DFT results

Q: What does PBEsol give for the Mn3 Sn1(0001) surface (space group P6₃/mmc, hexagonal) (6.4 Å film)?
A: The net spin moment is 1.5 μB per atom.

Q: What does LDA give for the Co2 Ru1(0001) surface (space group P3̄m1, trigonal) (6.2 Å film)?
A: The net spin moment is 0.8 μB per atom.

Q: What does WC give for a (110) slab of gupeiite (Fe₃Si) (7.8 Å film)?
A: The net spin moment is 1.5 μB per atom.

Task: estimate the PBEsol result for the α-Co(0001) surface (space group P6₃/mmc, hexagonal) (5.9 Å film).
Answer: net spin moment 1.7 μB per atom

Task: estimate the PBE result for the Fe1 Pt1(101̄0) surface (space group R3̄m, rhombohedral) (6.3 Å film).
Answer: net spin moment 1.7 μB per atom

Q: What does r2SCAN give for the Cu1 Ni1 O4(110) surface (space group Imma, orthorhombic) (7.9 Å film)?
A: The net spin moment is 0.2 μB per atom.

Task: estimate the PW91 result for Fe2RhCo (space group P4/mmm).
Answer: net spin moment 2.2 μB per atom

Task: estimate the r2SCAN result for the Co1 Ni2(0001) surface (space group P3̄m1, trigonal) (18.0 Å film).
Answer: net spin moment 1.1 μB per atom